{"compound": "bare Cu(111) surface versus a methylated amorphous SiO2 surface used to model SiOCH, with 2.8 Si-CH3 and 1.4 OH per nm²", "system": "initial uptake of bis(ethylcyclopentadienyl)ruthenium after the inhibitor diethyl sulfide (100 Pa; a full layer wherever it stays), precursor pressure of 10 Pa", "method": "transition-state theory on rev-vdW-DF2//r2SCAN+rVV10 (no better than guessing on published processes)", "remark": "this method missed its lab check on sticking probabilities; first steps on ideal surfaces, not a film's selectivity; one patch of a glass that a learned potential made; the limits are for a further step that takes 1 s or no time; the slab may have a lower form; this approach missed its lab check on selectivity; uptake on Cu(111) is rough; uptake on SiOCH may be too high", "lower limit of log10 of the uptake rate on Cu(111) over that on SiOCH (150 °C)": 12.1, "lower limit of log10 of the uptake rate on Cu(111) over that on SiOCH (250 °C)": 11.2, "lower limit of log10 of the uptake rate on Cu(111) over that on SiOCH (350 °C)": 8.9, "upper limit of log10 of the uptake rate on Cu(111) over that on SiOCH (150 °C)": 17.2, "upper limit of log10 of the uptake rate on Cu(111) over that on SiOCH (250 °C)": 13.0, "upper limit of log10 of the uptake rate on Cu(111) over that on SiOCH (350 °C)": 10.4}